Computed values

HSE06 hybrid DFT gives Ta₂Ru₃Sn (space group No. 47) a calculated band gap of 0.0 eV.